Calculated properties

## Mg3In4Al3SnSbN12 in P1
r²SCAN results
total magnetic moment per atom: 0.00 Bohr magnetons per atom

## LiCuNi2V2O8 in C2/m
r²SCAN+rVV10 results
total magnetic moment per atom: 0.00 Bohr magnetons per atom

## NaTaSe2 in P63/mmc
r²SCAN results
total magnetic moment per atom: 0.00 Bohr magnetons per atom

## Sc2Sn5O13 in P-1
HSE results
total magnetic moment per atom: 0.00 Bohr magnetons per atom